{"formula": "hydroxylated m-ZrO₂(-111), bridging OH coverage 4.5 nm⁻²", "case": "inhibitor layer of 3-hexyne (bound by hexyne + H* → C6H11*), 1.33 nm² supercell, coverage of 0.8 molecules/nm²", "xc": "r2SCAN+rVV10", "remark": "sensitive to the site; this layer may not form", "mean interatomic distance of the C-Zr bonds to the surface [Å]": 2.80, "mean interatomic distance of the C-O bonds to the surface [Å]": 1.32, "mean Bader charge summed over the atoms of a molecule's largest adsorbed fragment [e]": 0.60, "change in the cell's dipole moment from the uninhibited surface (positive if its positive end points outward) [e Å]": 0.11}